Q: What does ωB97X-D3(BJ) give for the reactant complex of the gas-phase protolysis Mo(CH3O)2Cl2 + CH3OH → Mo(CH3O)3Cl + HCl (triplet)?
A: The Mo-Cl distance (bond that the reaction breaks) is 2.30 Å, the Mo-Cl Mayer bond order (bond that the reaction breaks) is 0.93, the H-O distance (bond that the reaction breaks) is 0.97 Å, the H-O Mayer bond order (bond that the reaction breaks) is 0.94, the Mo-O distance (bond that the reaction forms) is 2.23 Å and the Mo-O Mayer bond order (bond that the reaction forms) is 0.31.